Computed values

crystal; symmetry; system; functional; result
L10 PtNi; P4/mmm; (110) surface, 7.6 Å film; PBEsol; D(E) averaged from about 0.2 eV below to about 0.2 eV above E_F 2.103 states/eV per atom
cinnabar mercury(II) telluride; P3121, #152; -; PBEsol; "cell parameter a 4.513 angstrom; lattice constant c 10.19 angstrom"
ordered Mg0.75Cd0.25F2; Pmmm, #47; V_F× (site 2 of 4), 36-atom cell; PBEsol; "mean outward NN displacement Δr around the defect 0.251 angstrom; largest displacement of a host atom 0.442 angstrom"
In2GaAs3; P3m1; (11-20) surface, 8.4 Å film; r²SCAN; IP 5.18 eV